Within r2SCAN+rVV10, CsKH₂ (space group P3̄m1) is found to have a net magnetic moment of 0.00 μB per atom.
NaW₂O₆ (space group Cmcm) was studied in r2SCAN+U, where its net magnetic moment equals 0.01 μB per atom.
EuSiF₆ (space group R3̄) was studied in DFT (r2SCAN) (remark: the magnetic order is undecided), where its net magnetic moment equals 0.88 μB per atom.
Within DFT (PBEsol), NaRh₂O₄H (space group P3̄m1) is found to have a net magnetic moment of 0.00 μB per atom.